{"formula": "isolated slab with 8 metal-atom layers built from bulk P21/c HfO2 in the (101) orientation", "case": "bare", "xc": "r2SCAN+rVV10", "remark": "not checked against measurements", "effective coordination number in cation layer 1 (counted from the surface, mean of both faces)": 4.8, "effective coordination number in cation layer 2 (counted from the surface, mean of both faces)": 5.9, "effective coordination number in cation layer 3 (counted from the surface, mean of both faces)": 6.7, "effective coordination number in cation layer 4 (counted from the surface, mean of both faces)": 6.6}
{"formula": "a free-standing (110) film of 6 cation layers cut from tetragonal (P42/nmc) Hf0.5Zr0.5O2", "case": "indexed on a 3.6 × 3.6 × 5.2 Å cell, Hf and Zr in alternate planes, with 1 NH3 taken up on each face per 26 Å² cell", "xc": "r2SCAN+rVV10", "remark": "not checked against measurements; it may have no barrier to the lower form; only metastable", "effective coordination number in cation layer 1 (counted from the surface, mean of both faces)": 6.2, "effective coordination number in cation layer 2 (counted from the surface, mean of both faces)": 6.9, "effective coordination number in cation layer 3 (counted from the surface, mean of both faces)": 6.5}
{"formula": "a free-standing (001) film of 4 cation layers cut from monoclinic (P21/c) ZrO2", "case": "with 2 × (O replaced by 2 F) on each face per 27 Å² cell", "xc": "r2SCAN+rVV10", "remark": "not checked against measurements", "effective coordination number in cation layer 1 (counted from the surface, mean of both faces)": 6.6, "effective coordination number in cation layer 2 (counted from the surface, mean of both faces)": 6.8}